Calculated properties

Sn in place of Si at the interface of PtSi(001) on Si(001), 0.84×10¹⁴ per cm²
functional: r²SCAN
remark: the Fermi level reaches a band edge; an idealized interface; this method failed its lab check
electron barrier: 0.74 eV
hole barrier: 0.04 eV

Ge(001) with a PtSn2 overlayer
functional: r2SCAN with HSE06 band edges
remark: this method failed its lab check
electron barrier: 0.71 eV
hole barrier: -0.06 eV

Si(111) with a Ta3Au overlayer
functional: r2SCAN with HSE06 band edges
remark: this method failed its lab check
electron barrier: 0.39 eV
hole barrier: 0.73 eV

interface of NiSi2(111) on Si(111), type A
functional: r²SCAN
remark: an idealized interface; this method failed its lab check
electron barrier: 0.53 eV
hole barrier: 0.25 eV